Simulation summary

According to HSE06, the (010) Hf3Fe2Si4 surface (No. 12) (3.9 Å thick film) has a magnetic moment of 0.45 μB/atom.
At the r2SCAN+rVV10 level, Ga substituting for Ta in Ta2Co (I4/mcm) (1 in 16) shows a density of states within about 0.4 eV of the Fermi level of 0.860 states/eV per atom.